First-principles data

Calculations on substitutional nitrogen on the oxygen site in alpha-quartz GeO2 (charge +1, spin 1, about C1 symmetry, nucleus: Ge with 3 O at 1.71 to 1.72 Å and 1 N at 1.95 Å, 1.95 Å from the atom with the most spin) with HSE06 (remark: a lower, rearranged state exists) yield a C_Q(⁷³Ge) of -62.8 MHz, an asymmetry parameter of the electric-field-gradient (EFG) tensor of 0.19, a ∫(ρ↑ − ρ↓) dV over the atom's Voronoi cell of -0.005 electrons, a s-orbital spin population in the atom's PAW sphere of -0.006 electrons, a p-orbital spin population in the atom's PAW sphere of -0.017 electrons and a d-projected spin magnetization within the atom's PAW sphere of 0.005 electrons. Calculations on substitutional germanium on the silicon site neighboring an oxygen self-interstitial in α-quartz SiO2 (charge +2, spin 1, about C1 symmetry, nucleus: Ge with 4 O at 1.69 to 1.91 Å, part of the defect, 3.3 Å from the atom with the most spin) with r²SCAN on HSE06 geometries yield a C_Q(⁷³Ge) of -59.3 MHz and a ∫(ρ↑ − ρ↓) dV over the atom's Voronoi cell of 0.000 electrons.